Simulation summary

With HSE06 hybrid DFT, we obtain for Sc_Ca (site 1 of 2) in MnCa3N4 [Pmn21] (site fraction 1/12) a D(E) averaged from about 0.4 eV below to about 0.4 eV above EF of 0.004 states/eV per atom, a total spin magnetic moment of the cell of 5 μ_B and a highest spin moment of any atom of 1.832 μ_B.

Calculations on Ti_Au^{0} in AuRu2Ti3 [P4/mmm] (24-atom host supercell) with GGA-PBEsol yield a D(E) averaged from about 0.4 eV below to about 0.4 eV above EF of 0.779 states/eV per atom.

Calculations on CaAu2Al [Pnma] with r2SCAN meta-GGA yield a D(E) averaged from about 0.4 eV below to about 0.4 eV above EF of 0.322 states/eV per atom.

Calculations on Te_Se (next to 1 Nb and 2 Zr) in a sheet of NbZr2Se6 (site fraction 1/18) with GGA-PBEsol yield a D(E) averaged from about 0.4 eV below to about 0.4 eV above EF of 0.445 states/eV per atom.

With HISS, we obtain for In5Rh2 [C2/m] a D(E) averaged from about 0.4 eV below to about 0.4 eV above EF of 0.240 states/eV per atom.

With r²SCAN+rVV10, we obtain for Pt2IrY3Mg3 [P31m] a D(E) averaged from about 0.4 eV below to about 0.4 eV above EF of 0.636 states/eV per atom.

Calculations on Pt_Ir (site 1 of 2) in Co3Ir3W2 [Amm2] (site fraction 1/12) with HISS (remark: doubtful: the cell isn't fully relaxed) yield a D(E) averaged from about 0.4 eV below to about 0.4 eV above EF of 0.282 states/eV per atom, a spin polarization P close to the Fermi level of 24.38 %, a total spin magnetic moment of the cell of 24.71 μ_B and a highest spin moment of any atom of 2.157 μ_B.

With GGA-PBEsol, we obtain for V_Al^{0} (next to 8 Fe and 2 Ga) in ordered Fe5Ga0.5Al2.5 [C2] (32-atom host supercell) a D(E) averaged from about 0.4 eV below to about 0.4 eV above EF of 0.792 states/eV per atom, a spin polarization P close to the Fermi level of -34.36 %, a total spin magnetic moment of the cell of 39.75 μ_B and a highest spin moment of any atom of 2.245 μ_B.